Computed values

At the PBEsol level, the CuPt (110) surface (Pmc21) (d_slab = 11.4 Å) shows a work function of 5.14 eV. At the PBEsol level, the (001) surface plane of LaTiO3 (lanthanum titanium trioxide) (C2/m) (d_slab = 17.5 Å) shows a work function of 2.55 eV. According to optB88-vdW, the InRuZr6 (10-10) surface (R-3) (d_slab = 7.0 Å) has a work function of 3.90 eV. At the HSE06 level, the (11-20) surface of Mg7Pd2Ag (P3m1) (4.6 Å film) shows a work function of 3.47 eV.